According to r²SCAN, H diffusion along the Σ3(112)[1-10] symmetric tilt GB in fcc Rh (remark: this method missed its lab check) has a ΔE$_{sub}$ of H relative to the most stable H state there of 1.34 eV and an interstitial H energy relative to the most stable H site there of 0.00 eV.
At the RPBE level, grain boundary diffusion of H along the Σ5 (310)[001] symmetric tilt grain boundary in fcc Ag (remark: the same calculation in r2SCAN missed its lab check) shows a ΔE$_{sub}$ of H relative to the most stable H state there of 0.35 eV and an interstitial H energy relative to the most stable H site there of 0.00 eV.
According to PBEsol, diffusive transport of hydrogen along the Σ3[1-10](111) symmetric tilt GB in molybdenum (bcc) (remark: the same calculation in r2SCAN missed its lab check) has a ΔE$_{sub}$ of H relative to the most stable H state there of 1.04 eV and an interstitial H energy relative to the most stable H site there of 0.00 eV.
At the r²SCAN level, H diffusion in bulk hcp Ru (remark: this method missed its lab check) shows a ΔE$_{sub}$ of H relative to the most stable H state there of 2.39 eV and an interstitial H energy relative to the most stable H site there of 0.00 eV.
At the PBEsol level, interfacial diffusion of H along the Ti-terminated Rh(111)–TiN(111) coincidence boundary (matched at 16:13 surface cells, rotated by 13.9°, TiN strained by -0.4% and -0.4%) (remark: the same calculation in r2SCAN missed its lab check; an idealized interface) shows a ΔE$_{sub}$ of H relative to the most stable H state there of 1.36 eV and an interstitial H energy relative to the most stable H site there of 0.00 eV.